{"formula": "orthorhombic AlHf3N", "sg": "Cmcm, #63", "xc": "r2SCAN", "volume [Å3/atom]": 16.6}
{"formula": "CuSb2Xe2F16", "sg": "P21/c", "xc": "r²SCAN+U+rVV10", "net spin moment [μB per atom]": 0.05}
{"formula": "orthorhombic Cd4Sr2Ba", "sg": "Immm, #71", "xc": "r2SCAN", "average net Bader charge per Ba atom [e]": 1.20, "average net Bader charge per Sr atom [e]": 1.26, "average net Bader charge per Cd atom [e]": -0.93}
{"formula": "orthorhombic Pt6Fe5V", "sg": "Cmmm, #65", "xc": "r2SCAN", "nearest-neighbour Fe–Pt distance [Å]": 2.68, "nearest-neighbour V–Pt distance [Å]": 2.68}
{"formula": "SrPd2Si2", "sg": "Fddd", "xc": "r2SCAN", "volume-normalised absorption cross-section of a small spherical particle in water over 400–700 nm [μm²/μm³]": 34, "volume-normalised absorption cross-section of a small spherical particle in water over 700–1350 nm [μm²/μm³]": 6.0}
{"formula": "monoclinic Ba3Te2F2", "sg": "C2/m, #12", "xc": "r²SCAN+rVV10", "volume [Å3/atom]": 31.1}
{"formula": "monoclinic Ag9Ge2O8I", "sg": "C2/m, #12", "xc": "r2SCAN", "N(EF) [per eV per atom]": 0.043}
{"formula": "NH4GaBP2O8(OH)", "sg": "P21/c", "xc": "r2SCAN", "energy separation between the two highest valence bands [eV]": 0.00}
{"formula": "K2Te2O7", "sg": "Imma", "xc": "HSE06", "theoretical bandgap energy [eV]": 2.27}
{"formula": "rhombohedral PaHTeSe", "sg": "R3m, #160", "xc": "HSE06", "theoretical bandgap energy [eV]": 1.65}
{"formula": "orthorhombic PtAg3F8", "sg": "C222, #21", "xc": "r2SCAN", "Ag 4d partial density of states at the Fermi level per eV per Ag atom": 1.15, "Pt 5d partial density of states at the Fermi level per eV per Pt atom": 0.14, "F 2p partial density of states at the Fermi level per eV per F atom": 0.23}
{"formula": "orthorhombic Ir3Ni5", "sg": "Cmmm, #65", "xc": "r²SCAN+SOC", "magnetocrystalline anisotropy K [MJ/m³]": 4.14, "magnetocrystalline anisotropy (MCA) [meV per magnetic atom]": 0.83, "magnetocrystalline anisotropy field μ₀H_A [T]": 33, "magnetic hardness parameter κ": 7.17, "upper limit of the energy product [kJ/m³]": 20, "μ₀M_spin [T]": 0.32}
{"formula": "trigonal PtMnI6", "sg": "P-31m, #162", "xc": "r²SCAN+U+rVV10", "spacing between the uppermost valence band and the next one of like spin [eV]": 0.00}
{"formula": "monoclinic Ir3NiO6", "sg": "P2/m, #10", "xc": "r²SCAN+U", "net spin moment [μB per atom]": 0.16}
{"formula": "monoclinic V2Te2O9", "sg": "P2_1/c, #14", "xc": "r2SCAN", "effective electron mass in the a direction [mₑ]": 1.3, "electron effective mass along [010] [mₑ]": 5.8}
{"formula": "monoclinic Ba2VB2O6", "sg": "C2/m, #12", "xc": "r²SCAN+U", "largest sphere-integrated spin magnetisation [μB]": 2.28}
{"formula": "rhombohedral AlMnTa", "sg": "R-3m, #166", "xc": "r2SCAN", "net spin moment [μB per atom]": 0.00}
{"formula": "rhombohedral Cu6Pt2Pd", "sg": "R-3m, #166", "xc": "r2SCAN", "Pd 4d orbital occupancy per atom": 9.5, "normalized first moment of the occupied Pd 4d projected density of states about EF [eV]": -2.74, "Pt 5d orbital occupancy per atom": 9.2, "normalized first moment of the occupied Pt 5d projected density of states about EF [eV]": -3.01, "Cu 3d orbital occupancy per atom": 9.8, "normalized first moment of the occupied Cu 3d projected density of states about EF [eV]": -2.54}
{"formula": "monoclinic CrTlK2Cl8", "sg": "P2/m, #10", "xc": "r²SCAN+U+rVV10 shifted to the HSE06 gap", "589 nm refractive index along an indicatrix axis inclined at 31° to a": 1.81, "index of refraction along b at a wavelength of 589 nm": 1.92, "n (λ = 589 nm, E at 32° to c)": 1.92}
{"formula": "Mn2SnS6", "sg": "C2/m", "xc": "r²SCAN+rVV10", "hole DOS effective mass [mₑ]": 2.8, "effective density of states in the valence band at 300 K [cm^-3]": 1.2e+20, "spacing between the uppermost valence band and the next one of like spin [eV]": 0.12}
{"formula": "monoclinic BaAuSe2O6", "sg": "C2/c, #15", "xc": "r2SCAN", "single-crystal elastic constant C46 [GPa]": -6.8}
{"formula": "SrMgAu5", "sg": "I-4m2", "xc": "r2SCAN", "single-crystal elastic constant C11 [GPa]": 126, "single-crystal elastic constant C12 [GPa]": 90.1, "single-crystal elastic constant C13 [GPa]": 62.8, "single-crystal elastic constant C33 [GPa]": 165, "single-crystal elastic constant C44 [GPa]": 20.0, "single-crystal elastic constant C66 [GPa]": 21.1}
{"formula": "Ta4GeB", "sg": "P4/mcc", "xc": "r2SCAN", "remark": "metallic, and in good metals electrons carry most of the heat", "bulk-to-shear modulus ratio": 1.57, "longitudinal speed of sound [km/s]": 5.39, "speed of sound (transverse waves) [km/s]": 3.16, "average sound velocity [km/s]": 3.50, "Debye temperature (ΘD) [K]": 422, "minimal lattice thermal conductivity (k_min) [W/m-K]": 1.1}
{"formula": "CaFeZn2H8", "sg": "P-3", "xc": "r²SCAN shifted to the HSE06 gap", "refractive index in the long-wavelength limit": 2.22, "ε∞": 4.92, "589 nm refractive index": 2.29, "optical anisotropy Δn in the long-wavelength limit": 0.009, "optical anisotropy Δn (589 nm)": 0.009, "Abbe value": 23}